Simulation summary

[DFT-PBEsol] Al [#225], randomly distributed substitutional Sb on Al sites, N_defects/N_sites = 12.0/100 (remark: a cell changed shape, which a film might not allow): typical nearest-neighbour Sb–Sb separation = 3.28 Å, typical separation of Sb from its nearest Al neighbour = 2.87 Å, typical nearest-neighbour Al–Al separation = 2.78 Å